Formula  System  Theory  Remark  Core-level Se 3d5/2 binding energy (from the vacuum level of the adsorbate-free surface, calibrated to one measured line) [eV]
bare monoclinic ZrO2(-111)  Se atom (in HSe; bonded to H, and to 2 Zr of the surface) of reacted H2Se (split into HSe (on Zr) and H (on O)), coverage 0.75 per nm²  PBEsol ΔSCF on r2SCAN+rVV10 geometries  its lab check passed, but had no case like this; its calibration, in a metal, may not carry over; other products may be lower  59.10